Simulation summary

At the LDA level, the V$_{Al}^{0}$ defect (next to 3 As and 1 Sb) in ordered AlAs$_{0.5}$Sb$_{0.5}$ [No. 160] (52-atom supercell under +1.5% (0001) biaxial strain ({111} of the parent cubic lattice)) shows a mean radial displacement of the defect's first coordination shell (positive outward) of -0.188 Å and a maximum host-atom displacement of 0.727 Å.

According to r²SCAN, the V$_{As}^{0}$ defect (site 3 of 3) in ordered In$_{0.5}$Al$_{0.5}$P$_{0.5}$As$_{0.5}$ [No. 156] (36-atom supercell) has a mean radial displacement of the defect's first coordination shell (positive outward) of -0.224 Å and a maximum host-atom displacement of 0.438 Å.

According to r²SCAN, the Ta$_{Nb}^{0}$ defect in NbTaCN [No. 160] (28-atom supercell) has a mean radial displacement of the defect's first coordination shell (positive outward) of -0.024 Å and a maximum host-atom displacement of 0.027 Å.

At the r²SCAN level, the V$_{Sr}^{0}$ defect in RuZrSr$_2$O$_6$ [No. 87] (30-atom supercell) shows a mean radial displacement of the defect's first coordination shell (positive outward) of 0.057 Å and a maximum host-atom displacement of 0.266 Å.

According to PBE+D3(BJ), the Bi$_{Sb}^{0}$ defect (site 1 of 3) in BiSb$_3$Se$_2$Te$_4$ [No. 1] (30-atom supercell) has a mean radial displacement of the defect's first coordination shell (positive outward) of 0.058 Å and a maximum host-atom displacement of 0.100 Å.

According to r2SCAN+D3(BJ), a neutral Se-on-Te antisite (site 1 of 2) in In2TeSe [Pmn21] (32-atom cell) has a mean radial displacement of the defect's first coordination shell (positive outward) of -0.057 Å and a maximum host-atom displacement of 0.074 Å.

According to GGA-PBEsol, a neutral Mg vacancy (6-fold site) in Mg3Al2N4 [C2/c] (36-atom cell) has a mean radial displacement of the defect's first coordination shell (positive outward) of -0.339 Å and a maximum host-atom displacement of 2.214 Å.

According to GGA-PBEsol, a neutral Ti vacancy (site 3 of 3) in NbTi3Si4 [Pmmm] (under -1.2% of biaxial strain in the (001) plane (on the ordered crystal's own axes), 32-atom cell) has a mean radial displacement of the defect's first coordination shell (positive outward) of -0.070 Å and a maximum host-atom displacement of 0.148 Å.

According to r²SCAN, the V$_{O}^{0}$ defect (site 2 of 3) in Ti$_3$NbO$_8$ [No. 65] (24-atom supercell) has a mean radial displacement of the defect's first coordination shell (positive outward) of 0.346 Å and a maximum host-atom displacement of 0.403 Å.

At the GGA-PBEsol level, the V$_{O}^{0}$ defect (site 2 of 2) in ordered SrZr$_{0.5}$Ti$_{0.5}$O$_3$ [No. 87] (40-atom supercell) shows a mean radial displacement of the defect's first coordination shell (positive outward) of 0.069 Å and a maximum host-atom displacement of 0.091 Å.

According to GGA-PBE, the V$_{Si}^{0}$ defect (next to 2 Ge, 3 Si and 5 W) in W$_3$Ge$_2$Si$_4$ [No. 42] (27-atom supercell) has a mean radial displacement of the defect's first coordination shell (positive outward) of -0.007 Å and a maximum host-atom displacement of 0.153 Å.

According to GGA-PBEsol, a neutral Sb vacancy (next to 4 Ga) in InGa4AlSb6 [R3] (24-atom cell) has a mean radial displacement of the defect's first coordination shell (positive outward) of -0.295 Å and a maximum host-atom displacement of 0.858 Å.

According to PBE+D3(BJ), the V$_{S}^{0}$ defect (next to 3 In) in ordered In$_{0.5}$Ga$_{0.5}$S [No. 160] (28-atom supercell) has a mean radial displacement of the defect's first coordination shell (positive outward) of -0.271 Å and a maximum host-atom displacement of 0.310 Å.

According to GGA-PBE, a neutral Ir vacancy (site 2 of 2) in TiIrO4 [Pmmm] (24-atom cell) has a mean radial displacement of the defect's first coordination shell (positive outward) of 0.177 Å and a maximum host-atom displacement of 0.245 Å.

According to PBE+D3(BJ), a neutral S vacancy (site 4 of 4) in W3MoS8 [P-6m2] (48-atom cell) has a mean radial displacement of the defect's first coordination shell (positive outward) of -0.046 Å and a maximum host-atom displacement of 0.052 Å.

At the rVV10 level, a neutral Sb vacancy (site 1 of 2) in GeSb2S2Te2 [R3m] (28-atom cell) shows a mean radial displacement of the defect's first coordination shell (positive outward) of 0.016 Å and a maximum host-atom displacement of 0.321 Å.

At the GGA-PBEsol level, a neutral W vacancy in TaWMoP3 [P3m1] (24-atom cell) shows a mean radial displacement of the defect's first coordination shell (positive outward) of -0.083 Å and a maximum host-atom displacement of 0.091 Å.

At the GGA-PBE level, a neutral Ga-on-Al antisite in Ga3AlP2As2 [R3m] (32-atom cell) shows a mean radial displacement of the defect's first coordination shell (positive outward) of 0.007 Å and a maximum host-atom displacement of 0.008 Å.

At the GGA-PBE level, the v$_{O}^{0}$ defect (next to 1 Nb and 2 V) in VNbO$_5$ [No. 1] (28-atom supercell) shows a mean radial displacement of the defect's first coordination shell (positive outward) of -0.028 Å and a maximum host-atom displacement of 2.566 Å.

At the PBE+D3(BJ) level, a neutral Se vacancy (site 2 of 4) in Hf3SSe4Te [P3m1] (36-atom cell) shows a mean radial displacement of the defect's first coordination shell (positive outward) of 0.043 Å and a maximum host-atom displacement of 0.043 Å.

According to GGA-PBE, the V$_{Te}^{0}$ defect in wurtzite cadmium telluride (36-atom supercell) has a mean radial displacement of the defect's first coordination shell (positive outward) of -0.307 Å and a maximum host-atom displacement of 0.761 Å.

According to GGA-PBE, the As$_{Sb}^{0}$ defect in ordered In$_{0.5}$Ga$_{0.5}$As$_{0.5}$Sb$_{0.5}$ [No. 160] (28-atom supercell) has a mean radial displacement of the defect's first coordination shell (positive outward) of -0.133 Å and a maximum host-atom displacement of 0.136 Å.

According to GGA-PBE, the V$_{Sn}^{0}$ defect in Sn$_3$TiS$_7$Te [No. 160] (24-atom supercell) (remark: doubtful: a reported test of magnetic order or of stability may not show what is said of it) has a mean radial displacement of the defect's first coordination shell (positive outward) of 0.360 Å and a maximum host-atom displacement of 1.912 Å.

According to r²SCAN, the V$_{O}^{0}$ defect in rutile-type silicon dioxide (24-atom supercell) has a mean radial displacement of the defect's first coordination shell (positive outward) of -0.046 Å and a maximum host-atom displacement of 0.079 Å.